According to DFT-r2SCAN, Co3Ir2La8 (C2/m, #12) has a 5d orbital population per La atom (occupied states) of 2.2, a La 5d-band center vs. E_F (occupied states) of -1.94 eV, a 4f orbital population per La atom (occupied states) of 0.2, a La 4f-band center vs. E_F (occupied states) of -1.67 eV, a 3d orbital population per Co atom (occupied states) of 8.0 and a Co 3d-band center vs. E_F (occupied states) of -1.45 eV.

According to DFT-r2SCAN, Au2Sc3Zn (P4/mmm, #123) has a 3d orbital population per Sc atom (occupied states) of 2.0, a Sc 3d-band center vs. E_F (occupied states) of -2.14 eV, a 5d orbital population per Au atom (occupied states) of 9.6, an Au 5d-band center vs. E_F (occupied states) of -5.24 eV, a 3d orbital population per Zn atom (occupied states) of 9.9 and a Zn 3d-band center vs. E_F (occupied states) of -7.31 eV.

According to DFT-r2SCAN, ScPt6Sb (P4/mmm) has a 3d orbital population per Sc atom (occupied states) of 1.8, a Sc 3d-band center vs. E_F (occupied states) of -3.50 eV, a 5d orbital population per Pt atom (occupied states) of 9.0, a Pt 5d-band center vs. E_F (occupied states) of -3.59 eV, a 5s orbital population per Sb atom (occupied states) of 1.7 and a Sb 5s-band center vs. E_F (occupied states) of -10.51 eV.

According to DFT-r2SCAN, AgAl4Sc5 (P4/mmm, #123) has a 3d orbital population per Sc atom (occupied states) of 1.9, a Sc 3d-band center vs. E_F (occupied states) of -1.87 eV, a 4d orbital population per Ag atom (occupied states) of 9.7, an Ag 4d-band center vs. E_F (occupied states) of -5.33 eV, a 3p orbital population per Al atom (occupied states) of 2.4 and an Al 3p-band center vs. E_F (occupied states) of -2.70 eV.

At the DFT-r2SCAN level, Sc2SeSi (P4/mmm, #123) shows a 3d orbital population per Sc atom (occupied states) of 1.9, a Sc 3d-band center vs. E_F (occupied states) of -2.49 eV, a 3p orbital population per Si atom (occupied states) of 3.3, a Si 3p-band center vs. E_F (occupied states) of -1.66 eV, a 4p orbital population per Se atom (occupied states) of 4.7 and a Se 4p-band center vs. E_F (occupied states) of -4.57 eV.

At the r²SCAN+rVV10 level, Ba8I4N3P (R-3m, #166) shows a 5p orbital population per Ba atom (occupied states) of 6.0, a DOS-weighted average of E − E_VBM over occupied Ba 5p states of -12.81 eV, a 3p orbital population per P atom (occupied states) of 4.8, a DOS-weighted average of E − E_VBM over occupied P 3p states of -0.80 eV, a 2p orbital population per N atom (occupied states) of 4.8 and a DOS-weighted average of E − E_VBM over occupied N 2p states of -0.42 eV.

According to DFT-r2SCAN, AuIn4Zr5 (P4/mmm, #123) has a 4d orbital population per Zr atom (occupied states) of 3.1, a Zr 4d-band center vs. E_F (occupied states) of -1.69 eV, a 5d orbital population per Au atom (occupied states) of 9.5, an Au 5d-band center vs. E_F (occupied states) of -5.22 eV, a 5s orbital population per In atom (occupied states) of 1.1 and an In 5s-band center vs. E_F (occupied states) of -6.18 eV.

At the DFT-r2SCAN level, BaCaRhIn2 (P4/mmm) shows a 5p orbital population per In atom (occupied states) of 2.5 and an In 5p-band center vs. E_F (occupied states) of -1.84 eV.